Computed values

Crystal  Space group  Case  Functional  Remark  Specific surface energy [J/m^2]
(11$\bar{2}$0) TiSi$_3$C$_4$ surface  P3m1  6.3 Å thick film  AM05  doubtful: it includes the strain energy of another functional's geometry  2.38
aluminum tantalate (AlTaO$_4$)  C2/m  (110) slab, 3.6 Å thick film  SevenNet-0 (machine-learned potential)  -  0.71